Within HSE06 with r2SCAN's spin-orbit shift, MgAl2S4/HfSeS bilayer is found to have a calculated bandgap of HfSeS of 1.41 eV and a calculated bandgap of MgAl2S4 of 3.02 eV.
Fm-3m ZrO2(111) on F-43m GaN(110) was studied in r2SCAN+rVV10 with HSE06 band edges, where its valence-band offset (ZrO2 minus GaN) equals -1.35 eV and its conduction-band offset (ZrO2 minus GaN) equals 0.642 eV. In the lab, the interface of GaN with ZrO2 shows a valence band offset of 1 eV (GaN's edge is the higher, film, ZrO2 by atomic layer deposition, XPS) and a conduction band offset of 1.2 eV (ZrO2's edge is the higher, film, ZrO2 by atomic layer deposition, XPS).